First-principles data

Within transition-state theory on r²SCAN+rVV10 (no better than guessing on published processes), the initial uptake of RuO4 after the inhibitor 1,3-dimethylimidazol-2-ylidene (100 Pa; a full layer wherever it stays) on pristine Cu(111) against a methylated amorphous SiO₂ model of SiOCH bearing 2.8 Si-CH₃ and 1.4 OH groups per nm² (gas-phase precursor at a pressure of 10 Pa) (remark: this method missed its lab check on sticking probabilities; first steps on ideal surfaces, not a film's selectivity; one patch of a glass that a learned potential made; the slab may have a lower form; this approach missed its lab check on selectivity; uptake on Cu(111) may be too high; uptake on SiOCH may be too low) is found to have a log10 of the relative uptake rate on Cu(111) versus SiOCH at 150 °C of 13.2, a log10 of the relative uptake rate on Cu(111) versus SiOCH at 250 °C of 11.5 and a log10 of the relative uptake rate on Cu(111) versus SiOCH at 350 °C of 10.2.